Computed values

[WC] orthorhombic cobalt nickel silicide Co2NiSi6(1 0 0) surface (#71), 5.7 Å film (remark: doubtful: it includes the strain energy of another functional's geometry): E_surf = 1.94 J/m2
[PET-OMat-S (machine-learned potential)] hexagonal molybdenum ruthenium nitride MoRuN2(11-20) surface (#194), 5.7 Å film: E_surf = 1.63 J/m2